crystal & case & theory & remark & log10 of the rate constant from the adsorbed state in s⁻¹ at 250 °C \\
\hline
amorphous Al2O3 with 7.2 OH per nm² & reaction SiMe2(nBu)(NMe2) → SiMe2(nBu)* + NMe2* (SiMe2(nBu)(NMe2) = butyl(dimethylamino)dimethylsilane), 2.22 nm² cell, gas at 10 Pa & transition-state theory on rev-vdW-DF2//r2SCAN+rVV10 & this method missed its lab check on sticking probabilities; one patch of a glass that a learned potential made; the slab has a lower form; with estimated vibrations & -2.4 \\